Within r2SCAN-D4//PBE0-D3(BJ), the gas-phase reaction TaCl3(OH)2 → TaCl2(OH)2 + Cl is found to have a bond dissociation enthalpy at 298 K of 404.2 kJ/mol.
Within ωB97M(2)//PBE0-D3(BJ), the gas-phase reaction Ru(iPrCp)2 → Ru(iPrCp) + iPrCp (remark: not checked against measurements; far from the other functionals) is found to have a bond dissociation enthalpy at 298 K of 633.3 kJ/mol.